At the PET-MAD, in a cluster expansion on structures that the potential relaxed and DFT didn't level, Al2 Ga2 Ge1 O8 (C2/m) (pair: Al Ga) shows a disordering temperature from a cluster expansion fitted to a machine-learning potential of 620 K, a temperature at which the structure becomes fully disordered in a cluster expansion trained on machine-learning potential energies of 3720 K, an antisite concentration at 1000 K from a cluster expansion fitted to a machine-learned potential of 31.1 % and an E_ord (MLIP-CE) of 11 meV atom⁻¹.